Computed values

* amorphous oxide of In and Zn in the atomic ratio 2:1, In atom (bonded to 6 O; 3.67 Å from the defect) at an O vacancy with one H 3.3 Å away (charge -1; as H on metal; the missing O was bonded to 3 In and 1 Zn; the metals nearest to the vacant site are In at 1.8 Å, In at 1.9 Å, In at 2.0 Å, In at 3.4 Å and In at 3.5 Å): HSE06 on r2SCAN geometries (remark: such values missed their lab check, which had only other elements; a learned potential made the glass; metals trap two of the electrons, and in HSE06 such forms are almost never as stable as charge +1) quadrupole coupling C_Q of ¹¹⁵In -322 MHz